pentacopper silicide (Cmmm, no. 65) by r²SCAN+D3(BJ)-ATM => formation energy -0.05 eV per atom
VCd₂O₄ (C2/m, no. 12) by PBEsol => formation energy -1.51 eV per atom
WMnSr₂O₆ (I4/m, no. 87) by HSE06 (remark: not the ground state) => formation energy -2.60 eV per atom
GaY₂Si₂ (Immm, no. 71) by vdW-DF3-opt1 => formation energy -0.75 eV per atom
In₂AuPtTi₂ (P-6m2, no. 187) by MACE-MPA-0 (machine-learned potential) => formation energy -0.39 eV per atom
VTi₃C₂Sb₂ (P3m1, no. 156) by HSE06 (remark: doubtful: it includes the strain energy of another functional's geometry) => formation energy -0.71 eV per atom
copper metaborate (C2/c, no. 15) by PBEsol (remark: not the ground state) => formation energy -1.87 eV per atom
ZnBe₂HgS₂Se₂ (Cmm2, no. 35) by HSE06 => formation energy -0.75 eV per atom
Zn₂LiNaRb₂Se₄ (C222, no. 21) by vdW-DF2 => formation energy -1.11 eV per atom
MnCs₂Cl₅Br (I4mm, no. 107) by r²SCAN+rVV10 => formation energy -1.83 eV per atom
Cd₃Mg₂S₄Se (Imm2, no. 44) by MS1 (remark: doubtful: it includes the strain energy of another functional's geometry) => formation energy -0.99 eV per atom
InGeBi (Cm, no. 8) by BEEF-vdW => formation energy 0.19 eV per atom
PdTeSe (P2₁/m, no. 11) by HSE06 (remark: doubtful: it includes the strain energy of another functional's geometry) => formation energy -0.34 eV per atom
HfPt2S5Se (P3m1) by LDA => formation energy -0.90 eV per atom
Ag2Pt5Cu (I4/mmm) by rMS-RPBEl (remark: doubtful: it includes the strain energy of another functional's geometry) => formation energy 0.02 eV per atom
In₈TaHf₃ (I4/mmm, no. 139) by rev-vdW-DF2 (remark: doubtful: it includes the strain energy of another functional's geometry) => formation energy -0.04 eV per atom